DFT results

Task: estimate the r²SCAN result for a neutral Ti vacancy in orthorhombic TiMo5PtAl (space group Pmm2, #25) (32 atoms per supercell).
Answer: density of states within about 0.4 eV of the Fermi level 0.862 states/eV per atom

Task: estimate the r2SCAN+rVV10 result for hexagonal scandium monoselenide(11-20) surface (space group P-6m2, #187) (9.0-Å-thick slab).
Answer: surface energy 1.0 J/m²

Q: What does r²SCAN give for Ag substituting for Si (site 1 of 2) in 4H-SiC (space group P63mc) (6.25% Ag) (remark: doubtful: the moment doesn't fit the electron count, so bands are partly filled on this k-mesh)?
A: The net spin moment of the cell is 1.433 μB and the largest spin moment on one atom is 0.226 μB.

Task: estimate the PET-OMat-S (machine-learned potential) result for a neutral Si vacancy (4-fold site) in tetragonal Y2Pt4GeSi3 (space group P-4m2, #115) (supercell size: 30 atoms, reference: pure elements).
Answer: formation energy 1.1 eV

Q: What does SOGGA give for a neutral Sb vacancy (site 4 of 4) in In2Al5Sb7 (space group I-4m2) (28-atom cell, from the pure elements)?
A: The formation energy is 2.7 eV.

Task: estimate the r²SCAN result for a substitutional Ga impurity at the Al site (site 3 of 3) in monoclinic SrAl12 (space group C2/m, #12) (substituted fraction x = 1/24).
Answer: lattice constant a 10.77 Å, lattice constant b 9.362 Å, lattice constant c 5.372 Å, mean distance from the doped site to its 10 nearest neighbours 2.876 Å and change in volume per atom 0.029 %

Task: estimate the EAM (force field) result for PtCu5Ni (space group P1).
Answer: bulk modulus 157 GPa

Q: What does PBEsol give for rhombohedral MgHfSn2(10-10) surface (space group R-3m, #166) (4.8-Å-thick slab) (remark: doubtful)?
A: The density of states within about 0.2 eV of the Fermi level is 0.534 states/eV per atom.

Task: estimate the r²SCAN result for tetragonal NaCdPS4 (space group I-4, #82) (remark: doubtful).
Answer: mean electron effective mass 0.47 electron masses

Q: What does HSE06 give for a substitutional Co impurity at the Tl site (site 1 of 2) in rhombohedral RbScTl2Cl6 (space group R3, #146) (substituted fraction x = 1/6)?
A: The theoretical widest gap near the Fermi level is 2.382 eV, the theoretical gap between filled and empty levels is 2.382 eV, the net spin moment of the cell is 2 μB and the largest spin moment on one atom is 1.919 μB.

Task: estimate the HSE06 result for tetragonal YScCr2O8 (space group I-4m2, #119) (remark: doubtful).
Answer: theoretical band gap 1.2 eV

Q: What does r²SCAN give for a neutral Cu vacancy (site 2 of 3) in monoclinic PtCu3 (space group C2/m, #12) (32 atoms per supercell)?
A: The mean outward shift of the defect site's first shell of neighbours is -0.027 Å and the largest shift of a host atom is 0.037 Å.

Q: What does PBEsol give for tetragonal Ta2NbW5(100) surface (space group I4/mmm, #139) (4.5-Å-thick slab)?
A: The work function is 4.7 eV.

Task: estimate the r²SCAN result for cubic RbBaHgBi(110) surface (space group F-43m, #216) (11.9-Å-thick slab).
Answer: theoretical band gap 0.9 eV

Task: estimate the WC result for triclinic H2InPO5(100) surface (space group P-1, #2) (10.4-Å-thick slab).
Answer: ionization potential 6.5 eV

Q: What does PBEsol give for trigonal In2Al2PAs3(11-20) surface (space group P3m1, #156) (4.1-Å-thick slab)?
A: The ionization potential is 5.6 eV.

Q: What does PBEsol give for the (100) surface of TiRhSi (space group Pnma) (6.2 Å film)?
A: The surface energy is 2.6 J/m².

Q: What does vdW-DF3-opt2 give for the (110) surface of MgScIrNi (space group F-43m) (11.0 Å film) (remark: doubtful: it includes the strain energy of another functional's geometry)?
A: The surface energy is 1.7 J/m².

Task: estimate the vdW-DF2 result for tetragonal BaAl2Ge2(100) surface (space group I4/mmm, #139) (4.3-Å-thick slab) (remark: doubtful).
Answer: density of states within about 0.2 eV of the Fermi level 0.730 states/eV per atom

Q: What does PET-OMAD-S (machine-learned potential) give for monoclinic ZrTaW2C4 (space group P21/m, #11) (remark: without LO-TO splitting)?
A: The highest zone-center phonon frequency is 725 cm⁻¹.

Task: estimate the HSE06 result for a neutral Si vacancy (site 4 of 5) in hexagonal GeSi5 (space group P-6m2, #187) (germanium-rich, 48 atoms/cell) (remark: doubtful: it includes the strain energy of another functional's geometry).
Answer: formation energy 3.1 eV

Task: estimate the PBEsol result for Cs2PbGeSb2 (space group Cm).
Answer: formation energy -0.3 eV per atom

Q: What does r²SCAN give for neutral antisite Ta on the Ir sublattice in orthorhombic TaIrSi (space group Pnma, #62) (supercell size: 24 atoms, reference: pure elements)?
A: The formation energy is 2.2 eV.

Q: What does WC give for the (010) surface of RhCo4Pt3 (space group C2/m) (5.3 Å film)?
A: The density of states within about 0.2 eV of the Fermi level is 1.343 states/eV per atom, the spin polarisation near the Fermi level is -57.72 % and the largest spin moment on one atom is 2.099 μB.

Q: What does HSE06 give for a (11-20) slab of TaMo2C (approximately 8 Å thick, indexed in the ordered unit cell, with V on the outermost Mo sites) (remark: doubtful)?
A: The work function is 3.6 eV.

Q: What does r²SCAN give for orthorhombic HfAu4Ga(100) surface (space group Cmmm, #65) (9.8-Å-thick slab)?
A: The work function is 4.9 eV.

Q: What does HISS give for rhombohedral Ni4Zn(10-11) surface (space group R-3m, #166) (4.3-Å-thick slab) (remark: doubtful: the cells may be in different spin or electronic states, so their differences needn't come from the stated change)?
A: The net magnetic moment is 0.7 μB per atom.

Q: What does HSE06 give for trigonal MoSi7C8 (space group P3m1, #156)?
A: The density of states within about 0.4 eV of the Fermi level is 0.077 states/eV per atom.

Task: estimate the optB88-vdW result for KAuTe (space group P63/mmc).
Answer: formation energy -0.7 eV per atom

Task: estimate the PBEsol result for hexagonal BaAgBi(11-20) surface (space group P63/mmc, #194) (7.4-Å-thick slab).
Answer: mean distance to the nearest neighbour 3.004 Å, distance between the film's outermost nuclei 5.297 Å and shortest distance between two atoms 2.754 Å

Task: estimate the PBEsol result for a substitutional Cd impurity at the Sn site in tetragonal Pd9Sn2Bi (space group P4/mmm, #123) (12.5% Cd doping).
Answer: density of states within about 0.4 eV of the Fermi level 0.315 states/eV per atom

Task: estimate the HSE06+D3(BJ) result for a sheet of InGaSe3 (space group P21/m) (1 layer).
Answer: theoretical band gap 1.9 eV